When the step Al(C₂H₅)₂* + CuI* → Al(C₂H₅)₂I* + Cu* on the η2-CuAl(001) surface terminated by Al/Cu (setting b < c < a) is calculated with rev-vdW-DF2, the Cu-I distance in the transition state (breaking bond) is 3.88 Å, the Al-I distance in the transition state (forming bond) is 4.18 Å, the magnitude of the transition state's imaginary frequency (rigid slab) is 24 cm-1, the net Bader charge on the adsorbate in the transition state is -1.09 e and the zero-point correction to the forward barrier is -0.01 eV.